Computed values

Task: estimate the scalar-relativistic ωB97M-V result for an isolated P⁰–Cd⁰ atom pair (state: lowest found, energy reference: free atoms) (remark: not checked against measurements).
Answer: two-body interaction energy at 1.2 Å separation 45.96 eV, two-body interaction energy at 1.3 Å separation 30.52 eV, two-body interaction energy at 1.4 Å separation 20.36 eV, two-body interaction energy at 1.5 Å separation 13.51 eV, two-body interaction energy at 1.6 Å separation 8.835 eV and two-body interaction energy at 1.8 Å separation 3.499 eV

Q: What does PBE0-D3(BJ) on r2SCAN+rVV10 geometries give for the reaction Zr-O + H2O → Zr-OH + H-O of one molecule with one Zr-O bond in amorphous ZrO2 (at one 2.05 Å bond picked as typical, with the attacked Zr bonded to 6 O, and the leaving O to 3 Zr at angles of 99° and 125° to the bond) (remark: a learned potential made the glass; the attacked bond doesn't fully break)?
A: The calculated zone-centre energy gap of the cell at the reaction's saddle point is 5.79 eV and the calculated supercell band gap at Γ in the product state is 5.97 eV.

Q: What does transition-state theory on HSE06-D3(BJ)//r2SCAN+rVV10 give for the reaction C4H9S* + H2O → BuSH + OH* at a full inhibitor layer of butanethiol (bound by BuSH + OH* → C4H9S* + H2O; 3.3 per nm²) on amorphous HfO2 with 6.7 OH per nm² (1.19 nm² cell, gas at 10 Pa) (remark: r2SCAN+rVV10 missed its lab check on layers' densities and losses; an upper limit; from a constrained structure, not a true saddle; one patch of a glass that a learned potential made; with estimated vibrations)?
A: The Arrhenius activation energy at 250 °C, relative to the adsorbed state is 0.94 eV, the log10 k$_{fwd}$ (k$_{fwd}$ in s⁻¹, adsorbed reactant) at 250 °C is 5.9 and the log10 of the reactive uptake coefficient at 250 °C is -6.1.

Q: What does optB88-vdW//rev-vdW-DF2 give for AlH(CH$_{3}$)$_{2}$* → AlH(CH$_{3}$)* + CH$_{3}$* on Al/Sc-terminated Al$_{3}$Sc(111) (remark: the same calculation in rev-vdW-DF2 missed its lab check)?
A: The activation energy from the adsorbed reactant is 0.42 eV and the apparent activation barrier, referenced to the gas-phase reactant is -1.17 eV.

Task: estimate the r2SCAN meta-GGA result for a free-standing 0.48 nm thick (0001) film of MoP (P-6m2) (3 atomic layers, both faces Mo-terminated).
Answer: electronic density of states at the Fermi energy, N(E$_{F}$) 0.824 states/(eV atom)

Task: estimate the r2SCAN+rVV10//rev-vdW-DF2 result for the step in which adsorbed CCHC(C)O and adsorbed O react to give adsorbed CCC(C)O and adsorbed OH on Mo(110) (remark: the same calculation in rev-vdW-DF2 missed its lab check).
Answer: transition-state energy relative to the separately adsorbed reactants 2.10 eV

Q: What does optB88-vdW//rev-vdW-DF2 give for loss of one Br atom from adsorbed SiBr$_{3}$CH$_{3}$ to the surface, forming SiBr$_{2}$CH$_{3}$* and Br*, on Si-terminated TaSi$_{2}$(10-12) (remark: not checked against measurements)?
A: The surface reaction energy ΔE, each adsorbate in its own cell is -0.95 eV.

Q: What does DFT (PBEsol) give for an α-In2Se3-type monolayer of Ga2Se3 at the transition state of uniform reversal with its dipole opposite to the polar form's (the polar form is taken with its fourfold metal below and sixfold above, in an applied vertical field D/ε0, positive upward, atoms held fixed) (remark: not checked against measurements)?
A: The ΔE relative to the polar state at -2 V/nm is 99.72 meV per 5-atom cell, the ΔE relative to the polar state at -1 V/nm is 90.72 meV per 5-atom cell, the ΔE relative to the polar state at -0.4 V/nm is 85.30 meV per 5-atom cell, the ΔE relative to the polar state at 0 V/nm is 81.69 meV per 5-atom cell, the ΔE relative to the polar state at 0.4 V/nm is 78.06 meV per 5-atom cell and the ΔE relative to the polar state at 1 V/nm is 72.62 meV per 5-atom cell.

Task: estimate the RPBE result for a single H atom adsorbed on Ag(111) (remark: the same calculation in r2SCAN+rVV10 missed its lab check on barriers).
Answer: lowest hopping diffusion barrier 0.098 eV

Q: What does PBEsol (partly with r2SCAN force constants) + T-matrix and Boltzmann transport give for Ta$_{Zn}$ in rhombohedral ZnInGaO$_{4}$ (R3m, rhombohedral) (ordered approximant, 1e20 defects/cc, each with charge +3, excl. free-carrier scattering, directional avg.) (remark: the same calculation in r2SCAN missed its lab check on dopants that give free carriers; the real, disordered material conducts heat much less well)?
A: The lattice thermal conductivity at 300 K with defect scattering from the mass difference only is 18.3 W m⁻¹ K⁻¹.

Q: What does DFT (PBEsol) give for perovskite SrTiO3 with 1 Y for Ti and 1 interstitial H in 4 formula units (lowest arrangement found, stress-free, space group P1, pseudocubic axes a ≤ b ≤ c) (remark: not checked against measurements; the cell is polar, so this may be a frozen ferroelectric's response; omits the quantum motion that keeps real SrTiO3 non-polar; includes local shifts around the defects)?
A: The ionic polarisation using formal charges is 16.5 μC cm⁻².

Task: estimate the harmonic transition-state theory on r2SCAN+rVV10//rev-vdW-DF2 result for loss of one N atom from adsorbed CH$_{2}$N to the surface, forming CH$_{2}$* and N*, on Si-terminated NbSi$_{2}$(10-12) (remark: the same calculation in rev-vdW-DF2 missed its lab check on barriers; the surface itself rearranges).
Answer: log10 of the rate constant of the forward reaction in s⁻¹ at 200 °C 3.5, log10 of the rate constant of the forward reaction in s⁻¹ at 300 °C 5.2, log10 of the rate constant of the forward reaction in s⁻¹ at 400 °C 6.3 and base-10 logarithm of the per-site reverse rate constant in s⁻¹ at 300 °C and unit coverages -0.6

Q: What does LAK + Boltzmann transport with a constant mean free path give for monoclinic Ba$_{2}$PdP$_{3}$ (P2$_{1}$/c, monoclinic) (r²SCAN geometry, a < b < c setting) (remark: the same calculation in r2SCAN missed its lab check; without dispersion, so weakly bound layers or chains may lie too far apart; a component's sign depends on the scattering that is assumed; so anisotropic that a polycrystal's value can lie far from the mean)?
A: The direction-averaged ordinary low-field Hall coefficient R$_{H}$ at 295 K (negative for electrons) is 1.61 ×10⁻¹⁰ m³/C.

Q: What does DFT (PBEsol) give for h-BN-like GaN with 4.17% B substitution on the cation sublattice, layers constrained to be planar (ε$_{xx}$ = ε$_{yy}$ = +2% referred to the wurtzite phase's (0001) plane, one SQS realization, Ga$_{46}$B$_{2}$N$_{48}$) (remark: not checked against measurements)?
A: The cell parameter a is 3.219 Å and the lattice constant c is 4.963 Å.

Task: estimate the HSE06 hybrid DFT result for orthorhombic LaPdSn$_{2}$ (Cmcm, orthorhombic) (crystal structure from r2SCAN, cell edges a, c, b in order of increasing length).
Answer: (ρ₀λ)_a, constant mean free path 17.0 ×10⁻¹⁶ Ω m², b-axis ρ₀λ figure of merit in the constant-mean-free-path approximation 30.2 ×10⁻¹⁶ Ω m², product of bulk resistivity and electron mean free path for current along c, with constant mean free path 15.7 ×10⁻¹⁶ Ω m² and ρλ product (constant mean free path, from the direction-averaged conductivity) 19.3 ×10⁻¹⁶ Ω m²

Q: What does HISS give for Pt$_{i}$ in GaN (total spin moment of 0 μB in the +4 charge state and 1 μB in the +3 charge state) (remark: one charge is never the lowest (negative U); the carrier changes its orbital on the way; such barriers missed their lab check, and real ones can be far lower)?
A: The nonradiative electron capture barrier in the Marcus approximation, charge state +4 before capture is 1.51 eV, the E$_{b}$,p (classical, CC diagram, q = +3 before capture) is 0.08 eV and the Marcus barrier for hole capture in charge state +3 is 0.08 eV.

Task: estimate the r2SCAN+rVV10 result for the etch step (*N)2(*NH)Zr(NH2) + HCl(g) → (*N)2(*NH)ZrCl + NH3(g) (HCl replacing NH2; Zr in place of the reacting Si atom; the site also has a dative bond to *NH) on β-Si$_{3}$N$_{4}$(0001) with NH$_{2}$ and NH coverages of 6.0 and 6.0 nm⁻² (simulation cell of 1.50 nm²) (remark: the saddle covers only a later part of the step; the saddle may be that of another motion).
Answer: Zr-Cl distance at the transition state (a bond that the reaction forms) 2.53 Å, N-H distance at the transition state (a bond that the reaction forms) 1.02 Å, scissile Cl–H bond length in the transition structure 3.77 Å and scissile Zr–N bond length in the transition structure 3.52 Å

Task: estimate the ωB97X-D3(BJ) result for the reactant complex of the gas-phase ligand exchange Ga(CH3)3 + AlH(CH3)2 → GaH(CH3)2 + Al(CH3)3 (singlet).
Answer: Al–C distance (bond formed in the reaction) 2.12 Å and Mayer bond order of the Al–C bond formed in the reaction 0.61

Q: What does PBE0-D3(BJ) give for the gas-phase reaction FeCpH(CO)2 → FeCp(CO)2 + H?
A: The reactant Fe-H distance to the leaving group is 1.479 Å, the overall Wiberg-Mayer bond order between the leaving ligand and the rest of the complex is 0.63, the reciprocal of the compliance constant of the bond that breaks is 242 N/m, the sum of Bader atomic charges over the leaving ligand in the reactant is -0.15 e and the vertical electronic dissociation energy (unrelaxed fragments) is 268 kJ mol⁻¹.

Task: estimate the r2SCAN meta-GGA result for an O atom (bonded to 2 In and 2 Zn; 3.62 Å from the defect) at an O vacancy holding one H (charge -1; as H on metal; the missing O was bonded to 2 In and 2 Zn; nearest metals Zn at 1.5 Å, In at 2.1 Å, In at 2.2 Å, Zn at 2.4 Å and In at 3.4 Å) in amorphous In-Ga-Zn-O (In:Ga:Zn = 2:1:1) (remark: not checked against measurements; a learned potential made the glass; it may ionize in a larger cell; metals trap two of the electrons, and in HSE06 such forms are almost never as stable as charge +1; without the cell's charged background, about 0.2 eV higher per unit of positive charge; with the core hole its sign may differ).
Answer: initial-state O 1s core-level binding energy shift relative to the O average in the defect-free film -0.22 eV and ΔE$_{B}$(O 1s, initial state) with respect to the same site in the defect-free cell -0.31 eV

Q: What does transition-state theory on r2SCAN+rVV10 give for the etch step (*Ge)GeCl3 + Cl(g) → *Ge• + GeCl4(g) (Cl• breaking the last Ge-Ge back bond; once the site has reacted with 2 Cl2) on Si$_{0.5}$Ge$_{0.5}$(100)(2×1) with one Cl per dimer atom (initial bond lengths of one Ge at the site: Ge–Cl 2.17, 2.17 and 2.18 Å, Ge–Ge 2.57 Å, 1.22 nm² surface cell) (remark: this method missed its lab check on barriers; a lower path may exist; includes the strain of a crowded layer; one random arrangement of the alloy; semilocal DFT tends to lower or remove radicals' barriers; without the halogen atom's spin-orbit coupling)?
A: The log10 of the rate per vacant site in s⁻¹ for barrier crossing from the gas phase, 1 Torr and 25 °C is 3.4, the log10 of the rate per vacant site in s⁻¹ for barrier crossing from the gas phase, 1 Torr and 250 °C is 3.7 and the log10 of the rate per vacant site in s⁻¹ for barrier crossing from the gas phase, 1 Torr and 600 °C is 4.0.

Task: estimate the r2SCAN meta-GGA result for diffusion of the Ni$_{Mg}$-V$_{Mg}$ complex in MgO (path: the lowest for long-range travel, charge -2) (remark: a rival form or path lies close; the supercell may bias an open shell's anisotropy; not checked against measurements).
Answer: diffusion barrier at -1.5% volume change under isotropic (hydrostatic) strain 2.135 eV, diffusion barrier at +1.5% volume change under isotropic (hydrostatic) strain 1.971 eV, minimum hopping barrier among orientations at ε$_{biaxial}$ = -2% in the (001) plane 2.109 eV, minimum hopping barrier among orientations at ε$_{biaxial}$ = +2% in the (001) plane 1.792 eV, migration energy at -1% strain under uniaxial stress along [110], most favorable orientation 2.056 eV and migration energy at +1% strain under uniaxial stress along [110], most favorable orientation 1.921 eV

Q: What does PBE0-D3(BJ)//ωB97X-D3(BJ) give for gaseous GaMe2 (name: dimethylgallium) (remark: not checked against measurements)?
A: The vertical IP is 7.01 eV, the ionization energy (adiabatic) is 5.91 eV, the vertical first electron affinity is 0.50 eV, the EA_ad is 0.88 eV and the first VDE of the corresponding monoanion is 1.17 eV.

Task: estimate the CCSD(T)//ωB97X-D3(BJ) result for the reaction SiH$_{2}$(CO)(g) + e⁻ → SiH$_{2}$(g) + CO⁺(g) + 2e⁻ (remark: not checked against measurements).
Answer: thermodynamic threshold energy at 0 K 14.92 eV